Computed values

Within PET-MAD-S 1.6 (machine-learned potential), an iodine atom occupying a tellurium lattice site (next to 3 Cd and 1 Zn) in rhombohedral ordered Cd0.5Zn0.5Te (R3m, no. 160) (1 out of 14) is found to have a substitution energy of 0.16 eV.
the bcc In (110) surface (13.5 Å thick film) was studied in DFT (PBE), where its work function equals 3.82 eV. In experiments on In (I4/mmm), the work function is 4.09 eV (polycrystal, photoelectric effect).
A sulfur atom occupying a bromine lattice site in tetragonal PdCs2Br4 (P4/mmm, no. 123) (1 out of 16) was studied in HSE06@PBE, where its calculated gap between filled and empty levels equals 1.544 eV, its net spin moment of the cell equals 1 μB and its largest spin moment on one atom equals 0.388 μB.
The (11-20) surface of GaAlP2 (P3m1) (7.7 Å film) was studied in HSE06@PBE, where its ionization potential equals 6.15 eV.
Within revPBE, the tetragonal Pb4HgPt (100) surface (I422, no. 97) (15.1 Å thick film) (remark: doubtful: it includes the strain energy of another functional's geometry) is found to have a surface energy of 0.27 J/m².
Within r2SCAN meta-GGA, neutral germanium on the silicon site in rhombohedral ordered CoGe0.25Si0.75 (R3, no. 146) (32 atoms/cell) is found to have a mean outward shift of the defect site's first shell of neighbours of 0.025 Å and a largest shift of a host atom of 0.040 Å.
the monoclinic NbYO4 (001) surface (P2/c, no. 13) (10.5 Å thick film) was studied in DFT (PBEsol), where its ionization potential equals 7.22 eV.
tetragonal ordered Sn0.75Ge0.25O2 (I-42m, no. 121) was studied in DFT (PBE), where its energy of formation equals -1.50 eV per atom.